Computed values

| Formula | Space group | Functional | Remark | Result |
|---|---|---|---|---|
| Ba<sub>2</sub>Tb<sub>2</sub>Cu<sub>2</sub>Ti<sub>2</sub>O<sub>11</sub> | P4/mmm | r2SCAN shifted to the HSE06 gap | 4f levels left out | onset of direct absorption at 1 per μm 3.39 eV; calculated onset above band gap 0.62 eV; onset of direct absorption at 10 per μm 3.44 eV; direct absorption at 589 nm 0.00 per μm; efficiency of an ideal solar cell 0.5 μm thick by direct absorption 1.4 % |
| KCu<sub>2</sub>F<sub>5</sub> | C2/c | HSE06 | - | sizes of the largest moments within atomic spheres (Cu) 0.82 μB |